Calculated properties

crystal; symmetry; case; functional; computed E_g [eV]
RbNaLi₂O₂; Pmn2₁; uniaxial [001] strain of -1.2%; PBE0@PBE; 3.86